Calculated properties

AgZn₂InTe₄ (102) (space group I-42m, no. 121); r2SCAN meta-GGA; surface energy per unit area 0.30 J m⁻²
L21 ScNi₂Al, wavelength: 633, thickness: 10; DFT (PBEsol); CIE b* -1; chroma 2; solar absorptance α_s (flat surface) 41 %; daylight transmittance at a film thickness of 10 nm 35 %; photon-energy span of the hyperbolic band 0.00 eV; reflectivity difference ΔR between polarisations at λ = 633 nm 0 points
β-NaFeO2-type CdGeN₂ (120); r²SCAN+rVV10; surface energy per unit area 1.86 J m⁻²
rock-salt NbC (space group Fm-3m, no. 225); r2SCAN meta-GGA; crystallographic density D_x 7.74 g/cc; signed distance to the hull of all other phases (positive above) 5 meV/atom; cohesive energy 7.65 eV atom⁻¹; electronic DOS g(E_F) 0.35 per eV per atom [observed: density = 7.8 g/cm³ (298 K), cohesive energy = 8.17 eV per atom (cubic, atomization energy from thermochemical data at 298 K)]
Mg₂SnSiN₄ (space group I-4, no. 82); r2SCAN meta-GGA; crystallographic density D_x 4.29 g/cc; signed distance to the hull of all other phases (positive above) 48 meV/atom; cohesive energy 4.70 eV atom⁻¹
Sm2MoO6 (space group C2/c); HSE06 hybrid DFT (remark: 4f levels left out); computed minimum direct energy gap 3.69 eV; computed energy gap including spin-orbit interaction 3.67 eV
Mg₂TaN₃ (space group Cmc2₁, no. 36); HSE06 hybrid DFT; computed minimum direct energy gap 4.33 eV
CuPt-type In₀.₅Ga₀.₅P; HSE06 hybrid DFT; computed minimum direct energy gap 1.48 eV; computed energy gap including spin-orbit interaction 1.45 eV; crystallographic density D_x 4.45 g/cc; signed distance to the hull of all other phases (positive above) 40 meV/atom [observed: band gap = 1.85 eV (CuPt-ordered, 298 K, ordered alloy, smallest gap observed)]
Ta₂BS (0001) (space group P6₃/mmc, no. 194); r2SCAN meta-GGA; work function 5.11 eV
WO₃ (space group P2₁/c, no. 14); r2SCAN meta-GGA; crystallographic density D_x 7.25 g/cc; signed distance to the hull of all other phases (positive above) -60 meV/atom; cohesive energy 6.42 eV atom⁻¹ [observed: WO3 (triclinic, P-1): density = 7.16 g/cm³, cohesive energy = 6.3084 eV per atom (0 K)]
antiperovskite Co₃ZnN, transition: Curie; r²SCAN linear response; mean-field Curie temperature from linear-response theory 610 K; Curie-Weiss temperature from linear response 610 K; spin-wave bandwidth (linear response) 409 meV
ordered Ga₀.₂Al₀.₈Sb (space group I-4, no. 82); r²SCAN+rVV10; bulk modulus 57 GPa
Na₂MnTeO₆ (0001) (space group R3, no. 146); r²SCAN+U; surface energy per unit area 0.39 J m⁻²
ZnV2O6 (space group Pbcn); r²SCAN+U; shear modulus μ 62 GPa; E 166 GPa
YCu₄Si₂ (130) (space group Cmmm, no. 65); r2SCAN meta-GGA; work function 4.06 eV
PtTeCl₂ (space group P-1, no. 2); AMSET (on HSE06's bands); photodiode electron mobility μ_n 22.1 cm² V⁻¹ s⁻¹; hole mobility in the photodiode 4.4 cm² V⁻¹ s⁻¹
calcite-type VBO₃ (space group R-3c, no. 167); r²SCAN+U; phonon mean free path at 50% cumulative lattice thermal conductivity at room temperature (BTE, r2SCAN+U) 42.8 nm; r2SCAN+U BTE 4ph share of heat-carrying phonon scattering at room temperature 3.0 %
alpha-GeS; derived from AMSET without the carriers' screening of phonons (r²SCAN's bands fitted to HSE06's, with spin-orbit coupling), and from the phonons' Boltzmann equation (r²SCAN+D4); peak n-type ZT at room temperature with the calculated lattice thermal conductivity 0.12
Ca₂Pd₂In (space group C2/c, no. 15); r2SCAN meta-GGA; volume per atom 22.9 Å³/atom
Er₃Tl₄ (space group R-3, no. 148); r2SCAN meta-GGA; formation energy from the elements -0.38 eV atom⁻¹
AgAlCl₄ (space group I-4, no. 82); HSE06 hybrid DFT (remark: relaxed again to an a axis 10% longer than its try's); HSE06 frequency of the strongest IR mode 482 1/cm; HSE06 integrated intensity of the strongest infrared band 536 km/mol per formula unit; HSE06 total integrated infrared absorption intensity per unit volume 5.32 km/mol per Å³; fraction of the total IR intensity in the strongest line (HSE06) 52 %; maximum phonon frequency ω_max at Γ (HSE06, no NAC) 482 1/cm
double perovskite Sr₂NiMoO₆ (space group I4/m, no. 87); Boltzmann equation in r²SCAN+U (remark: without scattering by spins); ratio of maximum to minimum directional lattice thermal conductivity at room temperature from the Boltzmann transport equation with r2SCAN+U 1.21; r2SCAN+U BTE phonon thermal conductivity κ_ph in the direction of poorest heat conduction at room temperature 2.52 W m-1 K-1; r2SCAN+U BTE lattice thermal conductivity κ_lat at room temperature, averaged over x, y and z 2.69 W m-1 K-1; orientationally averaged lattice contribution to the thermal conductivity for a crystallite size of 50 nm at room temperature (DFT+U, r2SCAN functional) 2.3 W m-1 K-1
Zr₅AlSn₂ (211) (space group I4/mcm, no. 140); r2SCAN meta-GGA; work function 3.38 eV
Ba₃Mg₃(TeO₆)(PO₄)₂ (space group P321, no. 150); HSE06 hybrid DFT; volume per atom 14.5 Å³/atom
Y₃Ni₄Ga₄ (space group Immm, no. 71); r2SCAN meta-GGA; bulk modulus 103 GPa
Sr2Co(BO3)2 (space group C2/m); r2SCAN meta-GGA; crystallographic density D_x 4.66 g/cc; signed distance to the hull of all other phases (positive above) 20 meV/atom; cohesive energy 6.11 eV atom⁻¹
HfZr₂Ir₃ (space group Cmcm, no. 63); Meep, on r²SCAN; wire-grid PER at 365 nm 34.4 dB; transmission of the wire grid at 365 nm 64 %
ordered PtIn₀.₅Ga₀.₅ (space group P2₁/m, no. 11); r2SCAN meta-GGA; mean interband contribution to Im ε between 800 and 2500 nm 18.9; mean absorption cross section per unit volume of a small sphere in water at wavelengths from 700 to 1350 nm 7.0 μm² per μm³; mean absorption cross section per unit volume of a small sphere in water at wavelengths from 400 to 700 nm 16.3 μm² per μm³
Ga2Te3 (space group Cc); HSE06+D3; formation energy from the elements -0.38 eV atom⁻¹ [observed: Ga2Te3 (α, F-43m): formation enthalpy = -239 kJ/mol, or -0.495 eV/atom]
Sc₆In₂N (space group Fm-3m, no. 225); r2SCAN meta-GGA; computed E_g 0.00 eV
Sc₄CoNi₂ (space group I4/mmm, no. 139), no spin; r2SCAN meta-GGA; volume per atom 16.9 Å³/atom
BiNiO(AsO₄) (space group P-1, no. 2); r2SCAN meta-GGA; bulk modulus 78 GPa